First-principles data

Q: What does r2SCAN give for cristobalite-like germanium diselenide in I4̄2d?
A: The atomic volume is 28 Å3/atom.